alpha-FeF3, transition: Néel; r2SCAN+U; ΔE (magnetically ordered → spin-disordered): 68 meV per spin; local magnetic moment size in the magnetically disordered state relative to the ordered state: 101 %; pressure change on spin disordering: 0.6 GPa
zinc-blende CoO, transition: Néel; r²SCAN; ΔE (magnetically ordered → spin-disordered): 32 meV per spin; local magnetic moment size in the magnetically disordered state relative to the ordered state: 101 %; pressure change on spin disordering: 0.8 GPa
Ba3Mn4Rh2As6 in I4/mmm, transition: Néel; PBE; ΔE (magnetically ordered → spin-disordered): 207 meV per spin; local magnetic moment size in the magnetically disordered state relative to the ordered state: 97 %; pressure change on spin disordering: -0.3 GPa
FrFeCoAs2 in P4/nmm, transition: Néel; r²SCAN; ΔE (magnetically ordered → spin-disordered): 74 meV per spin; local magnetic moment size in the magnetically disordered state relative to the ordered state: 101 %; pressure change on spin disordering: 0.9 GPa